Calculated properties

crystal; theory; remark; result
(HfO2)0.699(MgO)0.208(Nb2O5)0.055(Al2O3)0.038 glass; r²SCAN+rVV10; "a learned potential made the glass; this method failed its lab check; its conductivities tend to be low"; Allen-Feldman thermal conductivity (600 K) 1.03 W/(m K)
(SiO2)0.919(P2O5)0.081 glass; r²SCAN+rVV10; "a learned potential made the glass; the cells have voids; this method failed its lab check; its conductivities tend to be low"; "Allen-Feldman thermal conductivity (100 K) 0.444 W/(m K); Allen-Feldman thermal conductivity (150 K) 0.617 W/(m K); Allen-Feldman thermal conductivity (200 K) 0.739 W/(m K); Allen-Feldman thermal conductivity (250 K) 0.829 W/(m K); Allen-Feldman thermal conductivity (400 K) 0.990 W/(m K); Allen-Feldman thermal conductivity (500 K) 1.05 W/(m K)"
amorphous Zr77Ge5Te18 oxide; r²SCAN+rVV10; "a learned potential made the glass; this method failed its lab check; its conductivities tend to be low"; "Allen-Feldman thermal conductivity (100 K) 0.421 W/(m K); Allen-Feldman thermal conductivity (150 K) 0.589 W/(m K); Allen-Feldman thermal conductivity (200 K) 0.709 W/(m K); Allen-Feldman thermal conductivity (250 K) 0.793 W/(m K); Allen-Feldman thermal conductivity (400 K) 0.928 W/(m K); Allen-Feldman thermal conductivity (500 K) 0.969 W/(m K)"
amorphous Hf84Mg16 oxide; r²SCAN+rVV10; "a learned potential made the glass; this method failed its lab check; its conductivities tend to be low"; Allen-Feldman thermal conductivity (600 K) 1.00 W/(m K)
amorphous Ge46Si17Se37; r²SCAN+rVV10; "a learned potential made the glass; this method failed its lab check; its conductivities tend to be low"; Allen-Feldman thermal conductivity (600 K) 0.237 W/(m K)
Ge11As40Te49 glass; r²SCAN+rVV10; "a learned potential made the glass; this method failed its lab check; its conductivities tend to be low"; Allen-Feldman thermal conductivity (600 K) 0.133 W/(m K)
amorphous Al66Zr34 oxide; r²SCAN+rVV10; "a learned potential made the glass; this method failed its lab check; its conductivities tend to be low"; Allen-Feldman thermal conductivity (600 K) 1.40 W/(m K)
(Ga2O3)0.221(In2O3)0.207(SnO2)0.3(ZnO)0.271 glass; r²SCAN+rVV10; "a learned potential made the glass; this method failed its lab check; its conductivities tend to be low"; "Allen-Feldman thermal conductivity (100 K) 0.441 W/(m K); Allen-Feldman thermal conductivity (150 K) 0.581 W/(m K); Allen-Feldman thermal conductivity (200 K) 0.676 W/(m K); Allen-Feldman thermal conductivity (250 K) 0.742 W/(m K); Allen-Feldman thermal conductivity (400 K) 0.844 W/(m K); Allen-Feldman thermal conductivity (500 K) 0.874 W/(m K)"
(SiO2)0.594(B2O3)0.143(ZrO2)0.263 glass; r²SCAN+rVV10; "a learned potential made the glass; this method failed its lab check; its conductivities tend to be low"; "Allen-Feldman thermal conductivity (100 K) 0.381 W/(m K); Allen-Feldman thermal conductivity (150 K) 0.504 W/(m K); Allen-Feldman thermal conductivity (200 K) 0.588 W/(m K); Allen-Feldman thermal conductivity (250 K) 0.648 W/(m K); Allen-Feldman thermal conductivity (400 K) 0.760 W/(m K); Allen-Feldman thermal conductivity (500 K) 0.803 W/(m K)"
amorphous Al61Mg17Ge14Si8 oxide; r²SCAN+rVV10; "a learned potential made the glass; this method failed its lab check; its conductivities tend to be low"; "Allen-Feldman thermal conductivity (100 K) 0.524 W/(m K); Allen-Feldman thermal conductivity (150 K) 0.798 W/(m K); Allen-Feldman thermal conductivity (200 K) 1.00 W/(m K); Allen-Feldman thermal conductivity (250 K) 1.15 W/(m K); Allen-Feldman thermal conductivity (400 K) 1.39 W/(m K); Allen-Feldman thermal conductivity (500 K) 1.47 W/(m K)"
(SnO2)0.667(ZnO)0.275(In2O3)0.058 glass; r²SCAN+rVV10; "a learned potential made the glass; this method failed its lab check; its conductivities tend to be low"; "Allen-Feldman thermal conductivity (100 K) 0.453 W/(m K); Allen-Feldman thermal conductivity (150 K) 0.598 W/(m K); Allen-Feldman thermal conductivity (200 K) 0.697 W/(m K); Allen-Feldman thermal conductivity (250 K) 0.766 W/(m K); Allen-Feldman thermal conductivity (400 K) 0.874 W/(m K); Allen-Feldman thermal conductivity (500 K) 0.907 W/(m K)"
Si0.93Zr0.07O0.181N1.213 glass; r²SCAN+rVV10; "a learned potential made the glass; this method failed its lab check; its conductivities tend to be low"; "Allen-Feldman thermal conductivity (100 K) 0.451 W/(m K); Allen-Feldman thermal conductivity (150 K) 0.738 W/(m K); Allen-Feldman thermal conductivity (200 K) 0.963 W/(m K); Allen-Feldman thermal conductivity (250 K) 1.13 W/(m K); Allen-Feldman thermal conductivity (400 K) 1.44 W/(m K); Allen-Feldman thermal conductivity (500 K) 1.55 W/(m K)"
(ZrO2)0.9(HfO2)0.1 glass; r²SCAN+rVV10; "a learned potential made the glass; this method failed its lab check; its conductivities tend to be low"; Allen-Feldman thermal conductivity (600 K) 1.22 W/(m K)
amorphous B56Si22H14O8 at 1.694 g/cm³; r²SCAN+rVV10; "a learned potential made the glass; this method failed its lab check; its conductivities tend to be low"; "Allen-Feldman thermal conductivity (100 K) 0.260 W/(m K); Allen-Feldman thermal conductivity (150 K) 0.361 W/(m K); Allen-Feldman thermal conductivity (200 K) 0.428 W/(m K); Allen-Feldman thermal conductivity (250 K) 0.473 W/(m K); Allen-Feldman thermal conductivity (400 K) 0.543 W/(m K); Allen-Feldman thermal conductivity (500 K) 0.565 W/(m K)"
C56H44 glass (at.%, density 1.587 g/cm³); r²SCAN+rVV10; "a learned potential made the glass; this method failed its lab check; its conductivities tend to be low"; Allen-Feldman thermal conductivity (600 K) 1.02 W/(m K)
Ge25As17Te14Se44 glass; r²SCAN+rVV10; "a learned potential made the glass; this method failed its lab check; its conductivities tend to be low"; Allen-Feldman thermal conductivity (600 K) 0.146 W/(m K)
Si5B15C80 glass (at.%, density 2.049 g/cm³); r²SCAN+rVV10; "a learned potential made the glass; this method failed its lab check; its conductivities tend to be low"; Allen-Feldman thermal conductivity (600 K) 2.29 W/(m K)
amorphous Sn65Ge22Zn13 oxide; r²SCAN+rVV10; "a learned potential made the glass; this method failed its lab check; its conductivities tend to be low"; Allen-Feldman thermal conductivity (600 K) 0.813 W/(m K)
amorphous Ta78Y22 oxide; r²SCAN+rVV10; "a learned potential made the glass; this method failed its lab check; its conductivities tend to be low"; Allen-Feldman thermal conductivity (600 K) 0.905 W/(m K)
In12Ge38Te50 glass; r²SCAN+rVV10; "a learned potential made the glass; this method failed its lab check; its conductivities tend to be low"; Allen-Feldman thermal conductivity (600 K) 0.165 W/(m K)
La40O60 glass (at.%); r²SCAN+rVV10; "a learned potential made the glass; this method failed its lab check; its conductivities tend to be low"; "Allen-Feldman thermal conductivity (100 K) 0.454 W/(m K); Allen-Feldman thermal conductivity (150 K) 0.580 W/(m K); Allen-Feldman thermal conductivity (200 K) 0.655 W/(m K); Allen-Feldman thermal conductivity (250 K) 0.702 W/(m K); Allen-Feldman thermal conductivity (400 K) 0.765 W/(m K); Allen-Feldman thermal conductivity (500 K) 0.782 W/(m K)"
Sn14Ge32S54 glass; r²SCAN+rVV10; "a learned potential made the glass; this method failed its lab check; its conductivities tend to be low"; Allen-Feldman thermal conductivity (600 K) 0.241 W/(m K)
Si5Se95 glass; r²SCAN+rVV10; "a learned potential made the glass; this method failed its lab check; its conductivities tend to be low"; Allen-Feldman thermal conductivity (600 K) 0.132 W/(m K)
(ZrO2)0.71(Nb2O5)0.161(Al2O3)0.129 glass; r²SCAN+rVV10; "a learned potential made the glass; this method failed its lab check; its conductivities tend to be low"; Allen-Feldman thermal conductivity (600 K) 1.19 W/(m K)